orthorhombic AlFe3SiGe in No. 51, (2+2) SL / PET-OMat-S (machine-learned potential) / bulk modulus K 193 GPa